{"compound": "Sn₃CSi₆", "space_group": "Cm, monoclinic", "method": "hybrid DFT (HSE06)", "remark": "doubtful: the cell and its end members may not have kept one structure", "Sn₂Si₃–C₂Si₃ mixing energy (Cm endmembers as reference) [meV/atom]": 12.46}